Computed values

At the PBE level, cubic perovskite PbSnO3 (space group Pm-3m) shows a Poisson's ratio (Hill) of 0.252, a longitudinal wave velocity of the polycrystalline aggregate of 5.231 km s⁻¹, a polycrystalline transverse sound velocity of 3.011 km s⁻¹ and an elastic Debye temperature θ_D of 410.4 K.

According to PBE, CdO (space group Fm-3m) has a Poisson's ratio (Hill) of 0.341, a longitudinal wave velocity of the polycrystalline aggregate of 4.894 km s⁻¹, a polycrystalline transverse sound velocity of 2.402 km s⁻¹ and an elastic Debye temperature θ_D of 335.8 K. Measurements on CdO (Fm-3m) find a Debye temperature of 255 K (NaCl structure, diffraction, divalent-ion scattering factors, X-ray Debye-Waller factors).